Task: estimate the HSE result for a substitutional Sb impurity at the Fe site (Sb$_{\mathrm{Fe}}$) (15-fold site) in xifengite (Fe$_5$Si$_3$) (1-in-20 replacement).
Answer: near-Fermi-level density of states (DOS, window half-width ≈ 0.4 eV) 0.240 states/eV per atom, spin polarization near the Fermi level -31.16 % and highest spin moment of any atom 2.712 μB

Task: estimate the GFN1-xTB (tight binding) result for Nb$_5$Se$_4$ (space group #87).
Answer: near-Fermi-level density of states (DOS, window half-width ≈ 0.4 eV) 1.430 states/eV per atom

Q: What does HISS give for As$_2$Te$_5$ (space group #12)?
A: The near-Fermi-level density of states (DOS, window half-width ≈ 0.4 eV) is 0.054 states/eV per atom.

Q: What does HSEsol give for a neutral Pd vacancy (site 4 of 4) in TiMoPd6 (space group Pmm2) (32-atom cell)?
A: The near-Fermi-level density of states (DOS, window half-width ≈ 0.4 eV) is 0.514 states/eV per atom.